First-principles data

According to HSE06 + SOC, holes in TiRuIrGa [F-43m] has a highest power factor over relaxation time (with a coefficient of at least 100 microvolt per K, 300 K) of 4.8 ×10¹⁰ W/(m K² s).

At the r²SCAN + SOC level, holes in Sr2CeO4 [Pbam] shows a highest power factor over relaxation time (300 K) of 5.8 ×10¹⁰ W/(m K² s), a highest power factor over relaxation time (600 K) of 7.9 ×10¹⁰ W/(m K² s) and a highest power factor over relaxation time (900 K) of 7.4 ×10¹⁰ W/(m K² s).

According to HSE06 + SOC, p-type transport in orthorhombic potassium copper vanadium selenide (K2CuVSe4) [Fddd] has a highest power factor over relaxation time (300 K) of 11 ×10¹⁰ W/(m K² s), a highest power factor over relaxation time (600 K) of 26 ×10¹⁰ W/(m K² s) and a highest power factor over relaxation time (900 K) of 39 ×10¹⁰ W/(m K² s).

At the HSE06 + SOC level, conduction electrons in tetragonal ordered Hg0.5Cd0.5Te [I-42d] shows a highest power factor over relaxation time (300 K) of 0.80 ×10¹⁰ W/(m K² s), a highest power factor over relaxation time (600 K) of 2.2 ×10¹⁰ W/(m K² s) and a highest power factor over relaxation time (900 K) of 4.2 ×10¹⁰ W/(m K² s).

According to r²SCAN + SOC, conduction electrons in monoclinic potassium copper thorium sulfide (K2Cu2ThS4) [C2/m] (remark: The undoped crystal's own electrons and holes change the coefficient by 10 μV/K or more up to 10¹⁸ per cm³ at 900 K, and the second set's often at heavier doping and lower temperature too. Those values hang on the gap, and on giving electrons and holes the same relaxation time. r2SCAN usually makes a gap too narrow. HSE06 gives these bands a gap of 1.95 eV) has a highest power factor over relaxation time (300 K) of 7.6 ×10¹⁰ W/(m K² s), a highest power factor over relaxation time (600 K) of 15 ×10¹⁰ W/(m K² s) and a highest power factor over relaxation time (900 K) of 20 ×10¹⁰ W/(m K² s).

At the r²SCAN + SOC level, p-type transport in B8 barium oxide shows a highest power factor over relaxation time (300 K) of 42 ×10¹⁰ W/(m K² s), a highest power factor over relaxation time (600 K) of 91 ×10¹⁰ W/(m K² s) and a highest power factor over relaxation time (900 K) of 110 ×10¹⁰ W/(m K² s).

At the r²SCAN + SOC level, conduction electrons in tetragonal calcium peroxide (CaO2) [I4/mmm] shows a highest power factor over relaxation time (300 K) of 25 ×10¹⁰ W/(m K² s), a highest power factor over relaxation time (600 K) of 83 ×10¹⁰ W/(m K² s) and a highest power factor over relaxation time (900 K) of 140 ×10¹⁰ W/(m K² s).

At the HSE06 + SOC level, holes in SrSn4Te5 [Immm] shows a highest power factor over relaxation time (with a coefficient of at least 100 microvolt per K, 300 K) of 4.3 ×10¹⁰ W/(m K² s).